Computed values

Task: estimate the LAK on r2SCAN geometries result for a Ga atom (neighbours O at 1.85, 1.87 and 1.92 Å; H at 1.60 Å; nearest metal Ga at 2.97 Å; 1.6 Å from the defect) at interstitial H (charge -1; as H on metal; nearest metals Ga at 1.6 Å, Zn at 2.0 Å, Ga at 2.8 Å, In at 3.0 Å and Ga at 3.3 Å) in InGaZnO4 in the amorphous state (remark: such values missed their lab check; a learned potential made the glass; usually not the lowest form at this charge; includes a lasting rearrangement of the glass).
Answer: ⁷¹Ga C_Q -17.8 MHz and quadrupolar asymmetry 0.62

Q: What does rev-vdW-DF2 give for WOBr4* dissociation to WBr4* + O* at the (110) surface of tungsten (remark: this method missed its lab check; only an estimate, as no saddle converged; a reactant or product has no intact minimum)?
A: The Ea,app (from the gas-phase reactant) is -5.06 eV.

Q: What does transition-state theory on rev-vdW-DF2//r2SCAN+rVV10 give for the reaction RuCpEt(CO)2 → C9H9O2Ru* + H* (by C-H scission; RuCpEt(CO)2 = dicarbonyl(cyclopentadienyl)(ethyl)ruthenium) at a full inhibitor layer of bis(dimethylamino)dimethylsilane (bound by SiMe2(NMe2)2 → SiC6H17N2* + ½ H2; 1.9 per nm²) on bare (0001) face of ruthenium (cell footprint 1.57 nm², gas pressure set to 10 Pa) (remark: not checked against measurements; an unconfirmed saddle; assumes that the H is carried off; the inhibitors move aside, over an unknown barrier; with estimated vibrations)?
A: The log10 of the site-normalized net reaction rate in s⁻¹ at 150 °C, with competing channels neglected is -9.4, the log10 of the site-normalized net reaction rate in s⁻¹ at 250 °C, with competing channels neglected is -8.2 and the log10 of the site-normalized net reaction rate in s⁻¹ at 350 °C, with competing channels neglected is -7.3.

Q: What does transition-state theory on r2SCAN+rVV10 give for bis(cyclopentadienyl)ruthenium adsorbed on a full inhibitor layer of acetic acid (bound by AcOH + NH2* → C2H3O2* + NH3; 4.3 per nm²), less one molecule per cell, on a-Si3N4 slab terminated by NH2 (4.3 nm⁻²) and NH (4.3 nm⁻²) (lateral cell area: 1.16 nm²) (remark: not checked against measurements; one patch of a glass that a learned potential made; the slab has a lower form; with estimated vibrations)?
A: The Arrhenius activation energy Ea,des for desorption of the intact molecule, T = 250 °C is 0.74 eV, the log10 of the frequency factor for molecular desorption in s⁻¹ at 250 °C is 16.3, the log10 of the molecular desorption rate constant in s⁻¹ at 150 °C is 7.5, the log10 of the molecular desorption rate constant in s⁻¹ at 250 °C is 9.2 and the log10 of the molecular desorption rate constant in s⁻¹ at 350 °C is 10.3.

Task: estimate the DFT-r2SCAN result for Re on Hf's site in monoclinic HfO2 [P21/c] (net spin 0 μB at charge -3 and 1 μB at charge -4, in a metastable form at charge -3) (remark: one charge is never the lowest (negative U); a lower electronic state was found; such values missed their lab check).
Answer: lattice relaxation energy in charge state -3, starting from the relaxed structure of charge state -4 0.93 eV, Huang–Rhys factor for lattice relaxation after the charge-state change -4 → -3, evaluated in charge state -3 25, energy of the effective phonon mode at charge -3, 1D configuration coordinate for the -3/-4 transition 30 meV, lattice relaxation energy in charge state -4, starting from the relaxed structure of charge state -3 0.95 eV, Huang–Rhys factor for lattice relaxation after the charge-state change -3 → -4, evaluated in charge state -4 26 and energy of the effective phonon mode at charge -4, 1D configuration coordinate for the -3/-4 transition 30 meV

Q: What does rev-vdW-DF2 give for MoO2(C2H5)I* + H* → MoO2I* + C2H6* on Mo(110) (remark: this method puts whole depositions too far uphill; a bond is so stretched that an adsorbate may be little more than its pieces)?
A: The ΔrE for separately adsorbed species is 0.25 eV.

Q: What does ωB97X-D3(BJ) give for gaseous GeF(OH)3⁺ (doublet, cation of: fluorotrihydroxygermane)?
A: The germanium–fluorine distance is 1.680 Å, the shortest distance from the central germanium atom to a ligand oxygen atom is 1.698 Å, the longest centre–ligand distance r_max(Ge–O) is 1.806 Å, the narrowest F–Ge–O angle is 109 deg, the maximum bond angle θ(F-Ge-O) is 121 deg and the smallest O–Ge–O bond angle is 77 deg.

Task: estimate the DFT-HSE06 result for Sb at the Ge position in cristobalite-like GeSe2 [I-42d] (remark: a charge may not be stable; this method missed its lab check on levels).
Answer: zero-phonon line energy E_ZPL for capture of an electron by the defect with charge 0 1.25 eV, relaxation energy E_rel (electron capture, initial charge 0) 0.50 eV, mean energy of the phonons coupled to electron capture by a center of charge 0 20 meV, lower limit of the Huang-Rhys parameter for electron capture at q = 0 24.6, classical electron capture barrier ΔEb (initial charge 0) 0.28 eV and luminescence band maximum for radiative capture of an electron by the defect with charge 0 0.75 eV